Computed values

Crystal	System	Theory	Remark	Mean shift in O 1s core-electron binding energy (ΔCEBE) across 32 sites, measured from the oxygen average in the defect-free film [eV]	Lowest O 1s core-level shift among 32 sites, relative to the mean O 1s binding energy of the defect-free film [eV]	O 1s core-level binding energy shift relative to the O average in the defect-free film (maximum over 32 sites) [eV]	1-standard-deviation spread of the O 1s XPS chemical shift over 32 sites [eV]	O 1s core-level shift (CLS) averaged over the 5 sites with 3 Ga as bonded neighbours and referenced to the mean O binding energy in the defect-free film [eV]	ΔE<sub>B</sub>(O 1s) averaged over the 11 sites with a first coordination shell of 2 In and 1 Ga, measured from the mean O value in the film without defects [eV]
a-In-Ga-O (cation ratio In:Ga = 1:1)	O atom (of those within 4 Å) whose 1s level changes most at an O vacancy (charge 0)	r2SCAN ΔSCF	not checked against measurements; a learned potential made the glass; some sites may ionize in a larger cell; some sites aren't minima in HSE06; some sites include a lasting rearrangement of the glass	-0.05	-0.88	1.20	0.50	0.86	-0.30